Compound	Space group	Theory	Density of states N(E) averaged over approximately EF ± 0.4 eV [states/eV per atom]	Arithmetic mean of the Voigt and Reuss shear moduli [GPa]	E_VRH [GPa]	ν_VRH	Longitudinal acoustic velocity (polycrystalline average) [km/s]	Polycrystalline shear wave velocity [km/s]
Sc3Hf2TaRu6	Cmmm	DFT-PBEsol	0.366	97.56	250.3	0.283	5.404	2.974